At the r2SCAN level, the (010) surface of PdNiSi2 in Pmn21 (16.1 Å film) shows a work function of 4.87 eV.
According to PBEsol, a (001) slab of monoclinic bismuth antimonide in P2/m (film 19.2 angstroms in thickness) has a work function of 4.22 eV.
At the PBEsol level, a (11-20) slab of hexagonal TaSiC2 in P6_3mc (film 6.4 angstroms in thickness) shows a work function of 4.02 eV.
At the PBE level, a (11-20) slab of hexagonal Nb3CN2 in P-6m2 (film 4.5 angstroms in thickness) shows a work function of 3.82 eV.